crystal; symmetry; case; theory; remark; result
wurtzite AlN with Lu on 8.33% of the cation sites; -; (0001) film at +2% biaxial strain, one quasi-random Al44Lu4N48 cell; r2SCAN+rVV10; -; "density 3.997 g/cm³; effective polar phonon frequency (perpendicular to c) 620 cm-1; effective polar phonon frequency (along c) 553 cm-1"
hexagonal wurtzite Al₀.₆₇Sc₀.₃₃N having Mg on 12.5% of its cation sites and compensating vacancies on 4.17% of its N sites; -; zero external stress, random alloy modelled by one Al₂₆Sc₁₆Mg₆N₄₆ SQS; r2SCAN+rVV10; -; "density 3.251 g/cm³; effective polar phonon frequency (perpendicular to c) 573 cm-1; effective polar phonon frequency (along c) 435 cm-1"
nickel monoaluminide; Pm-3m, #221; randomly distributed C interstitials, c = 6.1/100 per lattice site, initialized at the position found in a DFT site search; PBEsol; "the interstitials may not be on their most stable site; many interstitials left their starting site; a cell changed shape, which a film might not allow; not fully relaxed"; "density 5.88 g/cm³; volume change from the perfect crystal with as many sites (uncertain by 0.5 points or more) 5.2 %"
Li/Hf co-substituted wurtzite GaN with cation-site fractions of 2.08% Li and 4.17% Hf; -; zero external stress, random alloy modelled by one Ga₄₅Hf₂LiN₄₈ SQS; r2SCAN+rVV10; -; "density 6.303 g/cm³; effective polar phonon frequency (perpendicular to c) 548 cm-1; effective polar phonon frequency (along c) 517 cm-1"